Calculated properties

Ag1 Cu1 I1 Li1 S3 Te1 [P1] was studied in DFT-HSE06 (remark: doubtful: it includes the strain energy of another functional's geometry), where its mixing energy relative to Li$_2$CuTeS$_3$I and CuAg$_2$TeS$_3$I in the Cm structure equals 0.449 meV per atom.